| Formula | Space group | Method | Density of states at the Fermi level [per eV per atom] |
|---|---|---|---|
| BePt2Fe | P4/mmm | r²SCAN | 0.34 |
| AlCo4Y2Ge3 | P-4m2 | r²SCAN | 0.71 |
| ScZr4Pd5 | P4/mmm | r²SCAN | 0.88 |
| Pd3NiHf3As4 | Pm | r²SCAN | 0.10 |
| ordered RhGe0.25Si0.75 | Pm | r²SCAN | 0.32 |
| RuHfSr3O7 | I4mm | r²SCAN | 0.22 |
| PtCaSr2O6 | P21/c | r²SCAN | 0.38 |
| Sc2NiPt | P4/mmm | r²SCAN | 0.60 |
| CoPrSb2 | P4/nmm | r²SCAN | 0.39 |
| InCo2Zr2 | P4/mbm | r²SCAN | 0.74 |
| Ti4NiIr3 | I4/mmm | r²SCAN | 1.05 |
| Al3Zn4La2Ge | P-4m2 | r²SCAN | 0.29 |
| WMoTe2S2 | P-6m2 | r2SCAN+rVV10 | 0.059 |
| RhFeTa4 | P4/mcc | r²SCAN | 0.67 |
| Pd6BaAs2 | P4/mmm | r²SCAN | 0.65 |
| Ce3NaCs4Se8 | R-3m | r2SCAN+rVV10 | 0.93 |
| Pd6Zn2Si | P-62m | r²SCAN | 0.36 |
| In2CuSbO6 | R3 | r²SCAN | 0.13 |
| Zn3PdMg2 | R-3m | r²SCAN | 0.27 |
| Hf3Co8Ga | R3m | r²SCAN | 0.87 |
| In2Au6La | Immm | r²SCAN | 0.33 |
| InPd2Sc2 | Immm | r²SCAN | 0.57 |
| Zn2AuY3 | P4/mmm | r²SCAN | 0.71 |
| Ir2YGe4 | Pnma | r²SCAN | 0.27 |
| Pt3Sb2 | Ibam | r²SCAN | 0.25 |
| Al5Ir4Ta | P4/mmm | r²SCAN | 0.17 |
| ZnAuSrBa | F-43m | r²SCAN | 0.88 |
| La2Ni4ZnSn3 | P-4m2 | r²SCAN | 0.67 |
| GaMgRb2Sb2 | Ibam | r2SCAN+rVV10 | 0.12 |
| La2CoRu2 | Immm | r²SCAN | 0.75 |
| Pt8V | I4/mmm | r²SCAN | 1.00 |
| In3Au4Ag4 | Immm | r²SCAN | 0.30 |